Simulation summary

Formula; Symmetry; System; Theory; Remark; Result; measured
Co₂LaP₂; I4/mmm, no. 139; on the lattice of LaCo2B2; WC; -; magnetic moment per atom 0.00 Bohr magnetons per atom; unstrained Co2LaP2 (tetragonal, I4/mmm): saturation moment per atom = 0.156 μB (magnetic measurement)
Al4Se3S; P3m1; -; PET-MAD-S 1.6+D3(BJ) (machine-learned potential); -; lowest zone-centre optic mode frequency (negative when imaginary) 22.09 cm-1; -
Na2Cd3Te4; P-43m; at 1.5 GPa; HSE06@PBE; -; computed direct band gap 1.797 eV; -
wurtzite GaSb; P6₃mc, no. 186; -1.5% uniaxial strain along [11-20], other dimensions held; PW91; -; "strain-induced change in total energy 1.858 meV per atom; uniaxial normal stress (compression negative) -1.381 GPa"; -
D0a Ni₃Ta; -; -3.6% uniaxial strain along [001], other dimensions held; PBEsol; -; "density of states within about 0.2 eV of the Fermi energy 0.600 states/eV per atom; strain-induced change in total energy 20.90 meV per atom; uniaxial normal stress (compression negative) -16.08 GPa"; -
HfSi₃O₈; Fmm2, no. 42; at 6 GPa; PET-OMat-S (machine-learned potential); -; mean atomic volume 19.5 Å³ per atom; -
BAl5P6; Cm; -; PET-OMAD-S (machine-learned potential); without LO-TO splitting; highest Γ-point phonon frequency 603 cm-1; -
Si2SbAsTe5; P3m1; on the lattice of Ge2SbAsTe5; rev-vdW-DF2; doubtful: the gap is so narrow that the bands may be crossed or inverted; computed direct band gap 0.221 eV; -
HfTi3Si4; Pm; -; optB86b-vdW; -; density of states within about 0.2 eV of the Fermi energy 0.299 states/eV per atom; -
W₆Ta; Fmmm, no. 69; +1% biaxial strain in the (010) plane; SevenNet-l3i5 (machine-learned potential); -; mean atomic volume 16.6 Å³ per atom; -
fcc Ag; -; -; LDA; -; "density of states within about 0.2 eV of the Fermi energy 0.271 states/eV per atom; Fermi-surface average of vF 13.98 10⁵ m/s"; -
GaAlInYO₆; R3, no. 146; +1% biaxial strain in the (0001) plane; r2SCAN+D3(BJ)-ATM; doubtful; harmonic average of the effective mass of holes over crystal directions 2.252 m_0; -
GaLiTe₂; R3m, no. 160; on the lattice of LiInTe2; PET-OMat-S (machine-learned potential); -; "second-order elastic constant C44 8.03 GPa; ν_VRH 0.211; longitudinal sound velocity vl (polycrystalline) 2.441 km/s; transverse elastic wave velocity in the polycrystal 1.478 km/s; Debye temperature from elastic constants 150.1 K"; -
Al₃P₂As; P3m1, no. 156; -; PET-OMat-S (machine-learned potential); -; ΔHf -0.57 eV/atom; -
ZnCd₂MgTe₄; Cm, no. 8; -1% biaxial strain in the (001) plane; PET-OMAD-S (machine-learned potential); -; mean atomic volume 32.1 Å³ per atom; -
CuPt-ordered AlGaAs₂; -; -0.75% uniaxial strain along [0001]; GFN1-xTB (tight binding); -; "strain-induced change in total energy 0.373 meV per atom; uniaxial normal stress (compression negative) -0.704 GPa"; -